At the HSE06 level, a P–F defect pair (P_Si–F_O) in zircon-type HfSiO4 (charge +1, spin 1/2, about Cs symmetry, nucleus: P with 3 O at 1.54 Å, part of the defect and with the most spin) (remark: this charge is never the stable one; the isotropic part lacks core polarization) shows a ³¹P A-tensor principal component of least magnitude of 2267 MHz, a ³¹P A-tensor principal component of second-largest magnitude of 2271 MHz and a ³¹P HFC Azz (principal value of largest magnitude) of 2791 MHz.
According to HSE06, a S–O defect pair (S_P–O_P) in zinc blende GaP (F-43m, #216) (charge +1, spin 1/2, about Cs symmetry, nucleus: P with 4 Ga at 2.35 to 2.37 Å, 2.37 Å from the atom with the most spin, mean of 2 alike) (remark: this charge is never the stable one; the isotropic part lacks core polarization) has a ³¹P A-tensor principal component of least magnitude of 102 MHz, a ³¹P A-tensor principal component of second-largest magnitude of 106 MHz and a ³¹P HFC Azz (principal value of largest magnitude) of 182 MHz.
According to HSE06, As on N's site next to P on N's site in wurtzite GaN (P63mc) (charge +1, spin 1/2, about C1 symmetry, nucleus: P with 4 Ga at 2.23 to 2.28 Å, part of the defect, 3.0 Å from the atom with the most spin) (remark: the isotropic part lacks core polarization) has a ³¹P A-tensor principal component of least magnitude of 67.0 MHz, a ³¹P A-tensor principal component of second-largest magnitude of 70.1 MHz and a ³¹P HFC Azz (principal value of largest magnitude) of 386 MHz.